Computed values

r²SCAN predicts that the shifted antiphase boundary on (110) in GaP (F-43m) (after sliding sideways from the ideal structure) has a dilatation normal to the fault plane of 0.335 Å. r²SCAN gives the intrinsic (111) fault in a sphalerite-structure Al0.75In0.25As random alloy (without segregation) a normal expansion of the fault of 0.024 Å. r²SCAN gives the extrinsic stacking fault on (111) in ZnTe (F-43m) a dilatation normal to the fault plane of 0.035 Å and an electron potential energy discontinuity at the fault, positive if higher on the cation-face side of -0.018 eV. r²SCAN predicts that the intrinsic stacking fault on (111) in InP (F-43m) (with 2×10²⁰ free holes per cm³) has a dilatation normal to the fault plane of 0.026 Å. r²SCAN gives the inclusion of four cubically stacked layers on (0001) in Ru (P63/mmc) (both faces together) (remark: rough) a dilatation normal to the fault plane of 0.17 Å. r²SCAN gives the antiphase boundary on (110) in BN (F-43m) (after sliding sideways from the ideal structure, with 2×10²⁰ free holes per cm³) a dilatation normal to the fault plane of 0.067 Å. r²SCAN gives the intrinsic stacking fault on (111) in InSb (F-43m) (under 2% compressive biaxial strain in the plane) a dilatation normal to the fault plane of 0.009 Å and an electron potential energy discontinuity at the fault, positive if higher on the cation-face side of -0.010 eV. r²SCAN gives the shifted antiphase boundary on (110) in BeSe (F-43m) (after sliding sideways from the ideal structure) a dilatation normal to the fault plane of 0.252 Å.